DFT results

TlMnF4 (C2/c) | r2SCAN+U | cell volume per atom: 15.1 A^3/atom